First-principles data

HSE06 run on tetragonal NaLi2MoO4 (P-42c) finished: optical absorption threshold at 10 per micron = 6.099 eV, reflectance (589 nm) = 10.12 %, real part of the complex refractive index at 589 nm = 1.933, extinction coefficient at 589 nm = 0.000, real part of the complex refractive index at 193 nm = 2.626, extinction coefficient at 193 nm = 0.607
rMS-RPBEl run on orthorhombic CsAlSe2 (Immm), at a pressure of 8 GPa finished: optical absorption threshold at 10 per micron = 4.106 eV, reflectance (589 nm) = 16.59 %, real part of the complex refractive index at 589 nm = 2.375, extinction coefficient at 589 nm = 0.000, real part of the complex refractive index at 193 nm = 2.885, extinction coefficient at 193 nm = 1.780
HSE06 run on orthorhombic CuAsN2 (Fdd2), atomic ordering with I-4 symmetry finished: optical absorption threshold at 10 per micron = 2.847 eV, reflectance (589 nm) = 24.31 %, real part of the complex refractive index at 589 nm = 2.906, extinction coefficient at 589 nm = 0.319, real part of the complex refractive index at 193 nm = 2.123, extinction coefficient at 193 nm = 1.041
HSE06 run on Rb2NaCoH6 (P-3m1), +3.6% shear strain between [0001] and [1-100] finished: optical absorption threshold at 10 per micron = 5.064 eV, reflectance (589 nm) = 6.525 %, real part of the complex refractive index at 589 nm = 1.686, extinction coefficient at 589 nm = 0.000, real part of the complex refractive index at 193 nm = 1.554, extinction coefficient at 193 nm = 0.694
r2SCAN run on Aurivillius-phase BaBi2Nb2O9 finished: optical absorption threshold at 10 per micron = 3.550 eV, reflectance (589 nm) = 19.62 %, real part of the complex refractive index at 589 nm = 2.590, extinction coefficient at 589 nm = 0.000, real part of the complex refractive index at 193 nm = 1.826, extinction coefficient at 193 nm = 1.669
PBEsol run on monoclinic YLuZn2P2O2 (P2/m) finished: optical absorption threshold at 10 per micron = 2.633 eV, reflectance (589 nm) = 31.96 %, real part of the complex refractive index at 589 nm = 3.599, extinction coefficient at 589 nm = 0.083, real part of the complex refractive index at 193 nm = 1.349, extinction coefficient at 193 nm = 2.121
HSE06 run on chalcopyrite-type CuPN2, +2.4% isotropic strain within the (001) plane finished: optical absorption threshold at 10 per micron = 4.819 eV, reflectance (589 nm) = 14.56 %, real part of the complex refractive index at 589 nm = 2.234, extinction coefficient at 589 nm = 0.000, real part of the complex refractive index at 193 nm = 2.550, extinction coefficient at 193 nm = 0.810
PBEsol run on rhombohedral LiBi2NbO6 (R3), ordered R3 structure with 40% unlike-atom pairs (remark: doubtful: a label or description may not fit the structure that was computed) finished: optical absorption threshold at 10 per micron = 2.828 eV, reflectance (589 nm) = 23.30 %, real part of the complex refractive index at 589 nm = 2.866, extinction coefficient at 589 nm = 0.000, real part of the complex refractive index at 193 nm = 1.917, extinction coefficient at 193 nm = 1.785
evGW@r²SCAN run on BaSrO4 (C2/m) finished: optical absorption threshold at 10 per micron = 7.247 eV, reflectance (589 nm) = 7.335 %, real part of the complex refractive index at 589 nm = 1.743, extinction coefficient at 589 nm = 0.000, real part of the complex refractive index at 193 nm = 1.953, extinction coefficient at 193 nm = 0.000
r2SCAN run on orthorhombic Mg2TeO5 (Cmcm) (remark: doubtful: two programs disagree under PBEsol) finished: optical absorption threshold at 10 per micron = 4.543 eV, real part of the complex refractive index at 589 nm = 1.815, real part of the complex refractive index at 193 nm = 1.694
PBEsol run on trigonal SnPbMg2Se2Te2 (P3m1), -3% isotropic strain within the (0001) plane finished: optical absorption threshold at 10 per micron = 1.972 eV, reflectance (589 nm) = 39.58 %, real part of the complex refractive index at 589 nm = 4.277, extinction coefficient at 589 nm = 0.684, real part of the complex refractive index at 193 nm = 1.353, extinction coefficient at 193 nm = 1.964
B3PW91 run on tetragonal Rb2TlCl5 (I4mm) finished: optical absorption threshold at 10 per micron = 4.324 eV, reflectance (589 nm) = 6.781 %, real part of the complex refractive index at 589 nm = 1.704, extinction coefficient at 589 nm = 0.000, real part of the complex refractive index at 193 nm = 2.045, extinction coefficient at 193 nm = 0.209